Calculated properties

Nb substituting for Hf in HfTiNiSi2 (space group I-4m2) (1 in 5) was studied in rev-vdW-DF2 (remark: doubtful: it includes the strain energy of another functional's geometry), where its substitution energy equals 0.78 eV. Within DFT-HSE06, a Hf<sub>Y</sub> center in monoclinic Y<sub>2</sub>Al<sub>3</sub>Si<sub>2</sub> (space group C2/m, monoclinic) (1 in 8) is found to have a substitution energy of 0.69 eV. Within DFT-HSE06, a Mg<sub>Ir</sub> center in trigonal IrGe<sub>4</sub> (space group P3<sub>1</sub>21, trigonal) (1 in 6) (remark: doubtful: it includes the strain energy of another functional's geometry) is found to have a substitution energy of 3.43 eV. Within MACE-MPA-0 (machine-learned potential), a Bi<sub>Sb</sub> center (site 3 of 3) in monoclinic Ga<sub>6</sub>AlAs<sub>4</sub>Sb<sub>3</sub> (space group Cm, monoclinic) (1 in 9) is found to have a substitution energy of 0.51 eV. Within OFR2, a Pt<sub>Au</sub> center in cubic TiAu<sub>2</sub>Al (space group Fm-3m, cubic) (1 in 16) (remark: doubtful: it includes the strain energy of another functional's geometry) is found to have a substitution energy of -1.08 eV. Within DFT-r2SCAN, an Au<sub>Hg</sub> center in zinc-blende HgS (1 in 27) is found to have a substitution energy of 1.27 eV. Bi substituting for Si (site 4 of 5) in Si4C (space group C2) (1 in 32) was studied in DFT-PBEsol, where its substitution energy equals 2.31 eV. Within DFT-HSE06, a P<sub>B</sub> center in rhombohedral Sr<sub>2</sub>Pt<sub>6</sub>BSb (space group R-3m, rhombohedral) (1 in 4) is found to have a substitution energy of 0.15 eV. A Mg<sub>Pt</sub> center in A15 Nb<sub>3</sub>Pt (space group Pm-3n, cubic) (1 in 8) was studied in DFT-HSE06, where its substitution energy equals 2.52 eV. A Te<sub>As</sub> center in orthorhombic Rb<sub>2</sub>SnAs<sub>2</sub> (space group Ibam, orthorhombic) (1 in 12) was studied in DFT-PBEsol, where its substitution energy equals -0.21 eV. Within DFT-PBEsol, F substituting for O (site 4 of 7) in Na2ZrGe2O7 (space group P-1) (1 in 14) is found to have a substitution energy of 0.73 eV. An Y<sub>Sr</sub> center (12-fold site) in monoclinic Sr<sub>3</sub>Zn<sub>2</sub>Sn<sub>2</sub> (space group C2/m, monoclinic) (1 in 15) was studied in r²SCAN+rVV10, where its substitution energy equals 0.08 eV.